Formula & Symmetry & System & Theory & Remark & Result \\
\hline
alpha-quartz silicon dioxide & - & pair made of a substitutional magnesium impurity at the silicon site and a substitutional phosphorus impurity at the silicon site, minimum-energy configuration at every charge state & DD-r2SCAN & the supercell may bias an open shell's anisotropy; not checked against measurements & slope of the formation energy with tensile biaxial strain in the (001) plane (charge 0) -44 meV/%; slope of the formation energy with tensile strain under uniaxial stress along [100] (charge 0, minimum over orientations) -51 meV/%; slope of the formation energy with tensile strain under uniaxial stress along [100] (charge 0, maximum over orientations) 28 meV/% \\
HZO (HfZrO₄) & Pc, monoclinic & pair made of a substitutional yttrium impurity at the hafnium site and the hydrogen interstitial, alloy with ordered site occupancies, energetically preferred defect structure taken separately for each charge & DD-r2SCAN & the supercell may bias an open shell's anisotropy; not checked against measurements & slope of the formation energy with tensile biaxial strain in the (001) plane (charge +1, Fermi level at the valence band top) -161 meV/%; slope of the formation energy with tensile strain under uniaxial stress along [100] (charge +1, Fermi level at the valence band top) -45 meV/% \\